{"compound": "orthorhombic TaRuGe", "space_group": "Pnma, No. 62", "method": "vdW-DF3-opt2", "density of states within about 0.4 eV of the Fermi level [states/eV per atom]": 0.614}
{"compound": "hexagonal SnMgSeTe", "space_group": "P63mc, No. 186", "method": "GLLB-SC", "mean electron mass [m_e]": 0.37}
{"compound": "tetragonal CaCdSi2O6", "space_group": "P4/mmm, No. 123", "system": "1 + 1 superlattice", "method": "HLE17", "remark": "doubtful", "hole mass (harmonic mean over directions) [m_e]": 1.295}
{"compound": "BaSrAu3Al4As", "space_group": "P-4m2", "system": "2 + 2 superlattice", "method": "PET-OMat-S (machine-learned potential)", "volume [Å³/atom]": 22.4}